Computed values

SevenNet-0 (machine-learned potential) run on Pd2TiZr [P4/mmm, #123], under biaxial strain of -1.5% in the (001) plane finished: volume = 17.6 Å³ per atom
hybrid DFT (HSE06) run on GdPd2P2 [I4/mmm], on the lattice of GdNi2P2 finished: density of states within about 0.2 eV of the Fermi level = 0.175 states/eV per atom, spin polarisation near the Fermi level = 1.82 %, largest spin moment on one atom = 6.879 μB
DFT-PBEsol run on AgCr3Se8 [C2/m, #12], AFM, alternating (010) planes finished: net moment = 0.00 μB per atom
DFT (LDA) run on GeSnO2Cl2 [P4mm, #99] finished: energy of formation = -1.31 eV per atom